First-principles data

WMo2Se3Te3 (Cm), sheet, 1 layer
functional: MS0
remark: doubtful
IP: 4.96 eV

GeSbSe (#12), 2D sheet, 1 monolayer
functional: r2SCAN+D3(BJ)
IP: 4.75 eV